rhombohedral ZrSe2 (R-3m), nanosheet, 1 monolayer; HSE06+D3; mean nearest-neighbour distance 2.687 Å; out-of-plane distance between the outermost atoms 3.131 Å; cell parameter a 3.782 Å
orthorhombic NaHF2 (001) (Pnnm), 5.2-Å-thick slab; DFT (LDA); valence band maximum below the vacuum level 7.89 eV